Simulation summary

Compound; Symmetry; System; Theory; Result
K1 Sb1 Zn1(11-20) slab; P6_3/mmc; 4.5 Å film; PET-OMat-S (machine-learned potential); surface energy 0.3 J/m2
Pd1 Ta1 Zn2(1 1 0) slab; P4/mmm; 6.1 Å film; HSE12; calculated band gap 0.0 eV